Calculated properties

Task: estimate the ωB97M-V//ωB97X-D3(BJ) result for gaseous TeOF2 (name: difluorooxotellurium) (remark: not checked against measurements).
Answer: IE_v 11.47 eV, ionization energy (adiabatic) 11.00 eV, E(neutral) − E(anion) with both at the neutral equilibrium geometry 0.60 eV and first VDE of the corresponding monoanion 3.59 eV